Simulation summary

Ge3Si5 (space group Amm2), +4.5% biaxial strain in the (001) plane, other dimensions held; PBEsol (remark: without LO-TO splitting); top zone-centre optical mode: 429 cm-1